Calculated properties

1. tin zinc telluride (SnZnTe2) (R3m, rhombohedral): rev-vdW-DF2 elastic constant C44 7.24 GPa, Poisson's ratio (Hill average) 0.271
2. ZrSi4C5 (I-4, tetragonal): PET-OMAD-S (machine-learned potential) elastic constant C44 103.9 GPa, Poisson's ratio (Hill average) 0.307, longitudinal speed of sound in a polycrystal 8.914 km/s, transverse speed of sound in a polycrystal 4.708 km/s, elastic Debye temperature 696.1 K
3. intermetallic SrLaAgIn (F-43m, cubic): DFT-PBEsol elastic constant C44 27.11 GPa, Poisson's ratio (Hill average) 0.320, longitudinal speed of sound in a polycrystal 3.273 km/s, transverse speed of sound in a polycrystal 1.684 km/s, elastic Debye temperature 182.6 K
4. intermetallic CuRh3 (I4/mmm, tetragonal): PET-OMAD-S (machine-learned potential) elastic constant C44 146.3 GPa, Poisson's ratio (Hill average) 0.299, longitudinal speed of sound in a polycrystal 5.900 km/s, transverse speed of sound in a polycrystal 3.161 km/s, elastic Debye temperature 446.8 K
5. Ag2NiGeS4 (I-4, tetragonal): PET-OMat-S (machine-learned potential) elastic constant C44 18.43 GPa, Poisson's ratio (Hill average) 0.390, longitudinal speed of sound in a polycrystal 4.104 km/s, transverse speed of sound in a polycrystal 1.746 km/s, elastic Debye temperature 213.0 K
6. Mo3Rh2Pt (P3m1): SevenNet-l3i5 (machine-learned potential) elastic constant C44 61.53 GPa, Poisson's ratio (Hill average) 0.392, longitudinal speed of sound in a polycrystal 5.026 km/s, transverse speed of sound in a polycrystal 2.120 km/s, elastic Debye temperature 287.7 K
7. BaCaAuAs (F-43m): DFT-PBEsol elastic constant C44 12.05 GPa, Poisson's ratio (Hill average) 0.326, longitudinal speed of sound in a polycrystal 3.236 km/s, transverse speed of sound in a polycrystal 1.643 km/s, elastic Debye temperature 183.2 K
8. ordered ZnSe0.5Te0.5 (P4/mmm, tetragonal): PET-OMat-S (machine-learned potential) elastic constant C44 27.65 GPa, Poisson's ratio (Hill average) 0.300, longitudinal speed of sound in a polycrystal 4.048 km/s, transverse speed of sound in a polycrystal 2.164 km/s, elastic Debye temperature 257.4 K
9. Cd2Mg3S3Se2 (R3m, rhombohedral): PET-MAD-S 1.6 (machine-learned potential) elastic constant C44 16.18 GPa, Poisson's ratio (Hill average) 0.348, longitudinal speed of sound in a polycrystal 4.638 km/s, transverse speed of sound in a polycrystal 2.237 km/s, elastic Debye temperature 255.8 K
10. rubidium cesium technetium oxide (Rb2CsTcO4) (I-4, tetragonal): MACE-MPA-0 (machine-learned potential) elastic constant C44 6.09 GPa, Poisson's ratio (Hill average) 0.369, longitudinal speed of sound in a polycrystal 2.703 km/s, transverse speed of sound in a polycrystal 1.230 km/s, elastic Debye temperature 144.2 K
11. intermetallic PtAuIn2 (P-3m1, trigonal): PET-OMat-S (machine-learned potential) elastic constant C44 24.69 GPa, Poisson's ratio (Hill average) 0.361
12. intermetallic LaZr2Ir2 (I4/mmm, tetragonal): PET-MAD-S 1.6 (machine-learned potential) elastic constant C44 4.36 GPa, Poisson's ratio (Hill average) 0.422, longitudinal speed of sound in a polycrystal 3.687 km/s, transverse speed of sound in a polycrystal 1.357 km/s, elastic Debye temperature 161.8 K
13. InAl3P3Sb (P3m1): MACE-MPA-0 (machine-learned potential) elastic constant C44 30.24 GPa, Poisson's ratio (Hill average) 0.307, Vickers hardness (empirical estimate) 4.893 GPa, longitudinal speed of sound in a polycrystal 5.757 km/s, transverse speed of sound in a polycrystal 3.038 km/s, elastic Debye temperature 349.3 K
14. intermetallic Pd3Cu2In (P-6m2, hexagonal): PET-OMat-S (machine-learned potential) elastic constant C44 44.92 GPa, Poisson's ratio (Hill average) 0.362, longitudinal speed of sound in a polycrystal 4.164 km/s, transverse speed of sound in a polycrystal 1.936 km/s, elastic Debye temperature 260.0 K
15. calcium aluminum oxide (Ca3Al2O6) (I4/mmm, tetragonal): MACE-MPA-0 (machine-learned potential) elastic constant C44 80.04 GPa, Poisson's ratio (Hill average) 0.261
16. Ga4PAs2Sb (I-4): PET-OMAD-S (machine-learned potential) elastic constant C44 49.42 GPa, Poisson's ratio (Hill average) 0.244, Vickers hardness (empirical estimate) 5.811 GPa, longitudinal speed of sound in a polycrystal 4.688 km/s, transverse speed of sound in a polycrystal 2.727 km/s, elastic Debye temperature 315.3 K
17. strontium titanium nickel arsenide (SrTiNiAs2) (I-4m2, tetragonal): PET-OMat-S (machine-learned potential) elastic constant C44 26.20 GPa, Poisson's ratio (Hill average) 0.308, longitudinal speed of sound in a polycrystal 4.287 km/s, transverse speed of sound in a polycrystal 2.259 km/s, elastic Debye temperature 274.9 K
18. intermetallic NbVMo2 (Fm-3m, cubic): DFT-HSE06 elastic constant C44 40.84 GPa, Poisson's ratio (Hill average) 0.373, longitudinal speed of sound in a polycrystal 6.024 km/s, transverse speed of sound in a polycrystal 2.714 km/s, elastic Debye temperature 367.5 K
19. scandium copper oxide (ScCu2O4) (I4_1/a, tetragonal): MACE-MPA-0 (machine-learned potential) elastic constant C44 52.72 GPa, Poisson's ratio (Hill average) 0.336, longitudinal speed of sound in a polycrystal 6.758 km/s, transverse speed of sound in a polycrystal 3.361 km/s, elastic Debye temperature 518.1 K
20. intermetallic YSc3Zn4 (P4/mmm, tetragonal): SevenNet-0 (machine-learned potential) elastic constant C44 22.37 GPa, Poisson's ratio (Hill average) 0.376, longitudinal speed of sound in a polycrystal 4.313 km/s, transverse speed of sound in a polycrystal 1.922 km/s, elastic Debye temperature 238.2 K
21. intermetallic HfScZn2 (Fm-3m, cubic): DFT-HSE06 elastic constant C44 89.33 GPa, Poisson's ratio (Hill average) 0.253, longitudinal speed of sound in a polycrystal 4.651 km/s, transverse speed of sound in a polycrystal 2.673 km/s, elastic Debye temperature 334.9 K
22. Ag2TlPO4 (I-42m, tetragonal): HSEsol elastic constant C44 -7.85 GPa
23. indium gallium arsenide (In2Ga5As7) (R3m, rhombohedral): MACE-MPA-0+D3(BJ) (machine-learned potential) elastic constant C44 23.72 GPa, Poisson's ratio (Hill average) 0.312, Vickers hardness (empirical estimate) 4.197 GPa, longitudinal speed of sound in a polycrystal 4.364 km/s, transverse speed of sound in a polycrystal 2.281 km/s, elastic Debye temperature 261.7 K
24. Ag2Ni2AsP (P4mm, tetragonal): PET-OMat-S (machine-learned potential) elastic constant C44 3.36 GPa, Poisson's ratio (Hill average) 0.452
25. EuGe2-type CaSi2: PET-OMAD-S (machine-learned potential) elastic constant C44 41.63 GPa, Poisson's ratio (Hill average) 0.298, longitudinal speed of sound in a polycrystal 6.013 km/s, transverse speed of sound in a polycrystal 3.222 km/s, elastic Debye temperature 390.3 K
26. niobium rhodium antimonide (NbRhSb) (F-43m, cubic): DFT-PBEsol elastic constant C44 41.93 GPa, Poisson's ratio (Hill average) 0.390, longitudinal speed of sound in a polycrystal 4.986 km/s, transverse speed of sound in a polycrystal 2.119 km/s, elastic Debye temperature 265.8 K
27. intermetallic MgY4Zn2Al (R-3m, rhombohedral): PET-OMAD-S (machine-learned potential) elastic constant C44 22.12 GPa, Poisson's ratio (Hill average) 0.287, longitudinal speed of sound in a polycrystal 4.323 km/s, transverse speed of sound in a polycrystal 2.364 km/s, elastic Debye temperature 275.1 K
28. intermetallic SrCaHg2Sn2 (P3m1, trigonal): PET-OMAD-S (machine-learned potential) elastic constant C44 33.77 GPa, Poisson's ratio (Hill average) 0.247, longitudinal speed of sound in a polycrystal 3.205 km/s, transverse speed of sound in a polycrystal 1.857 km/s, elastic Debye temperature 205.5 K
29. intermetallic RuAgGaAl (F-43m, cubic): DFT-PBEsol elastic constant C44 82.18 GPa, Drude plasma energy (mean over directions) 6.368 eV, resistivity times mean free path, ρλ (mean over directions) 8.942 10⁻¹⁶ Ω m², Poisson's ratio (Hill average) 0.404
30. zirconium titanium vanadium nitride (Zr2TiVN4) (I4/mmm, tetragonal): SevenNet-0 (machine-learned potential) (remark: not the ground state) elastic constant C44 58.27 GPa, Poisson's ratio (Hill average) 0.352, longitudinal speed of sound in a polycrystal 8.067 km/s, transverse speed of sound in a polycrystal 3.859 km/s, elastic Debye temperature 582.0 K
31. YCu3Ge (P4mm): PET-MAD-S 1.6 (machine-learned potential) elastic constant C44 66.66 GPa, Poisson's ratio (Hill average) 0.299, longitudinal speed of sound in a polycrystal 4.852 km/s, transverse speed of sound in a polycrystal 2.596 km/s, elastic Debye temperature 341.1 K
32. intermetallic Zr2VFe3 (R-3m, rhombohedral): MACE-MPA-0 (machine-learned potential) elastic constant C44 32.84 GPa, Poisson's ratio (Hill average) 0.352, longitudinal speed of sound in a polycrystal 5.688 km/s, transverse speed of sound in a polycrystal 2.721 km/s, elastic Debye temperature 369.4 K